- the gas-phase ligand exchange TaH(CH3)2Cl2 + SiH4 → TaH2(CH3)Cl2 + SiH3CH3: PW6B95-D3(BJ)//ωB97X-D3(BJ) (remark: not checked against measurements) Δ‡H at 298 K (singlet PES, referenced to separated reactants) 79.0 kJ/mol
- gas-phase reaction GeH4 + HBr → GeH3Br + H2: PW6B95-D3(BJ)//ωB97X-D3(BJ) (remark: the same calculation in ωB97M-V missed its lab check on activation energies) Δ‡H at 298 K (singlet PES, referenced to separated reactants) 152.3 kJ/mol
- the gas-phase ligand exchange Al(CH3)2Cl + SnCl4 → Al(CH3)Cl2 + Sn(CH3)Cl3: r2SCAN-D4//ωB97X-D3(BJ) (remark: not checked against measurements) Δ‡H at 298 K (singlet PES, referenced to separated reactants) -12.9 kJ/mol
- metathesis reaction MoI4 + Zn(C2H5)2 → Mo(C2H5)I3 + Zn(C2H5)I in the gas phase: PBE0-D3(BJ)//ωB97X-D3(BJ) (remark: not checked against measurements) enthalpy of activation at 298 K (triplet pathway, from separated reactants) -19.2 kJ/mol
- the gas-phase protolysis Ru(Me-amd)2(CO)2 + CH3CH(CH3)OH → Ru(CH3CH(CH3)O)(Me-amd)(CO)2 + HMe-amd, HMe-amd: N,N'-dimethylacetamidine, Me-amd: N,N'-dimethylacetamidinate: r2SCAN-D4//ωB97X-D3(BJ) (remark: the same calculation in ωB97M-V missed its lab check on activation energies; the saddle lies below the separated products) Δ‡H at 298 K (singlet PES, referenced to separated reactants) 14.9 kJ/mol
- gas-phase protolysis TaCp(CO)4 + HBr → TaBr(CO)4 + CpH: r2SCAN-D4//ωB97X-D3(BJ) (remark: the same calculation in ωB97M-V missed its lab check on activation energies) Δ‡H at 298 K (singlet PES, referenced to separated reactants) 123.4 kJ/mol
- gas-phase oxidative addition Pt(CH3)2(cod) + CH3CH2I → Pt(C2H5)(CH3)2(cod)I, cod: 1,5-cyclooctadiene: r2SCAN-D4//ωB97X-D3(BJ) (remark: the same calculation in ωB97M-V missed its lab check on activation energies; backside and radical paths weren't searched) Δ‡H at 298 K (singlet PES, referenced to separated reactants) 144.7 kJ/mol
- metathesis reaction GeH3Cl + SiH4 → GeH4 + SiH3Cl in the gas phase: PBE0-D3(BJ)//ωB97X-D3(BJ) (remark: not checked against measurements) Δ‡H at 298 K (singlet PES, referenced to separated reactants) 169.5 kJ/mol
- gas-phase silyl group transfer between W(CH3)6 and SiH4 producing W(SiH3)(CH3)5 and CH4: ωB97M-V//ωB97X-D3(BJ) (remark: not checked against measurements) Δ‡H at 298 K (singlet PES, referenced to separated reactants) 50.6 kJ/mol
- vapor-phase conversion of SiF4 and GeH3 into SiF3 and GeH3F by an abstraction mechanism: ωB97M-V//ωB97X-D3(BJ) (remark: this method missed its lab check on activation energies) enthalpy barrier at 298 K with respect to the free reactants on the doublet potential energy surface 164.2 kJ/mol
- the gas-phase protolysis W(NH2)F5 + NH3 → W(NH2)2F4 + HF: ωB97M-V//ωB97X-D3(BJ) (ωB97X-V for some structures) (remark: this method missed its lab check on activation energies) Δ‡H at 298 K (singlet PES, referenced to separated reactants) 60.1 kJ/mol
- gas-phase reaction Al(CH3)2F + HF → Al(CH3)F2 + CH4: PW6B95-D3(BJ)//ωB97X-D3(BJ) (remark: the same calculation in ωB97M-V missed its lab check on activation energies) Δ‡H at 298 K (singlet PES, referenced to separated reactants) -24.3 kJ/mol
- gas-phase reaction WO(OH)Cl3 + H2O → WO(OH)2Cl2 + HCl: r2SCAN-D4//ωB97X-D3(BJ) (remark: the same calculation in ωB97M-V missed its lab check on activation energies; the saddle lies below the separated products) Δ‡H at 298 K (singlet PES, referenced to separated reactants) -14.9 kJ/mol
- the gas-phase protolysis Pt(CH3)2CpF + HF → Pt(CH3)CpF2 + CH4: ωB97M-V//ωB97X-D3(BJ) (remark: this method missed its lab check on activation energies; part of the path wasn't followed, so the barrier may be higher) Δ‡H at 298 K (singlet PES, referenced to separated reactants) 151.6 kJ/mol
- metathesis reaction HfCl4 + GeH4 → HfHCl3 + GeH3Cl in the gas phase: ωB97M-V//ωB97X-D3(BJ) (remark: not checked against measurements) Δ‡H at 298 K (singlet PES, referenced to separated reactants) 141.4 kJ/mol
- the gas-phase abstraction Ni(tmeda)Cl2 + NH2 → Ni(CH3N(CH3)CH2CHN(CH3)CH3)Cl2 + NH3, tmeda: tetramethylethylenediamine: r2SCAN-D4//ωB97X-D3(BJ) (remark: the same calculation in ωB97M-V missed its lab check on activation energies; spin-contaminated) enthalpy barrier at 298 K with respect to the free reactants on the doublet potential energy surface 38.6 kJ/mol